Computed values

Q: What does r2SCAN+rVV10 give for protactinium triiodide (P63/mmc)?
A: The net moment is 0.00 μB per atom.

Task: estimate the r2SCAN result for BaFeH8 (I41/amd) (spin polarisation off).
Answer: volume 9.9 Å³ per atom

Q: What does r2SCAN+rVV10 give for Na2(N3)Br (P21/c)?
A: The energy of formation is -0.68 eV per atom.

Q: What does r2SCAN give for CsNiSb (Pnma)?
A: The density is 4.91 g/cm³, the energy above competing phases is 93 meV/atom, the cohesive energy is 2.94 eV/atom and the states at Fermi level is 0.38 per eV per atom.

Task: estimate the r2SCAN result for tetragonal RbH2AsO4.
Answer: net moment 0.00 μB per atom

Task: estimate the r2SCAN result for Ba2MgF6 (P-3m1).
Answer: calculated band gap 8.22 eV

Task: estimate the rev-vdW-DF2 result for thallium hafnium bromide (P4/mnc).
Answer: energy of formation -1.21 eV per atom

Task: estimate the r2SCAN result for KBaAg4 (P6/mmm).
Answer: volume 29.6 Å³ per atom

Q: What does r2SCAN give for Li3LaCrN3 (R-3)?
A: The energy of formation is -0.89 eV per atom.

Q: What does r2SCAN give for CuCr2Se3Br (Ima2)?
A: The density is 5.52 g/cm³, the energy above competing phases is 11 meV/atom and the cohesive energy is 3.58 eV/atom.

Task: estimate the an optimally tuned hybrid with spin-orbit coupling result for BaCu2S2 (Pnma).
Answer: calculated band gap 2.24 eV
When it is measured, the band gap is 2.3 eV (α).

Q: What does HSE06 give for Ba2SrUO6 (P21/c)?
A: The calculated band gap is 4.17 eV.